Calculated properties

r²SCAN+rVV10 run on BaPtAs2 in P2/m finished: electrons per atom (filled shells, As 4p) = 3.8, band centre from the Fermi level (filled shells, As 4p) = -3.56 eV
HSE06 run on Cs2TcP2 in Ibam, #72 finished: calculated band gap = 0.00 eV
r²SCAN shifted to the HSE06 gap run on double perovskite Sr2TbRuO6 finished: refractive index at long wavelengths = 2.21, electronic permittivity = 4.88, refractive index at 589 nm = 2.34, birefringence at long wavelengths = 0.021, birefringence at 589 nm = 0.046, onset of direct absorption at 1 per μm = 2.92 eV
r2SCAN run on GdCoGa5 in P4/mmm, #123 finished: mean Bader charge (Gd) = 1.31 e, mean Bader charge (Co) = -0.56 e, mean Bader charge (Ga) = -0.15 e
r2SCAN run on Tm2Au in Pnma, #62 finished: resistivity times mean free path along worst axis = 30.1 ×10⁻¹⁶ Ω m²
r²SCAN+rVV10 run on KNaIn2Br6 in R3 finished: energy above hull = 62 meV/atom, cohesive energy = 2.89 eV/atom, density = 3.82 g/cm³
r²SCAN+U run on PbMn2F8 in I-42m, #121 finished: electron density of states mass = 5.5 m_e, effective density of conduction states at 300 K = 3.2e+20 per cm³, distance to the next conduction band of its spin = 0.00 eV, distance to the conduction bottom of the other spin = 2.13 eV, hole mass = 5.7 m_e, hole density of states mass = 4.9 m_e
HSE06 run on europium(III) chloride (EuCl3) in P21/m, #11 finished: calculated least direct gap = 1.52 eV
r2SCAN run on RbCrIO6 in C2, #5 finished: mean spins with what they induce (Cr) = 2 μB
r2SCAN run on GdPuMn2As2O2 in P4mm, #99 finished: mean Bader charge (Gd) = 2.05 e, mean Bader charge (Pu) = 1.97 e, mean Bader charge (Mn) = 0.72 e, mean Bader charge (As) = -1.39 e, mean Bader charge (O) = -1.35 e
r2SCAN run on NbNi12Si3 in P4/mmm, #123 finished: field gradient Vzz (Nb) = 2.78 ×10²¹ V/m², field gradient's asymmetry (Nb) = 0.00, quadrupole coupling size (Nb) = 21.5 MHz, highest NQR line (Nb) = 3.59 MHz
r2SCAN run on Cd3IO6 in R-3 finished: energy above hull = 19 meV/atom, cohesive energy = 3.07 eV/atom, density = 6.58 g/cm³, formation energy with spin-orbit coupling = -0.908 eV/atom